{"compound": "cubic NeFeF3", "space_group": "Pm-3m", "method": "r2SCAN+U", "formation energy [eV per atom]": -2.10}
{"compound": "vacancy-ordered double perovskite Cs2TiBr6", "method": "HSEsol", "computed band gap [eV]": 2.75, "measured": "band gap 1.8 eV (quasi-direct)"}